- alpha-cristobalite SiO2 (101) surface carrying 4.9 × 10¹⁴ single silanols/cm², band of the antisymmetric Si-H stretch of SiH2 bonded to Cl and O (one mode per cell) at the reacting site after the step O-SiMe3* + SiH2Cl2 → O-SiH2Cl* + SiMe3Cl (earlier: SiMe3(NMe2) binds at O-H and loses NMe2 as HNMe2), slab model with a cell area of 1.6 nm²: DFT-PBEsol (remark: such values missed their lab check in r2SCAN+rVV10; the product may have lower forms) harmonic frequency 2199 1/cm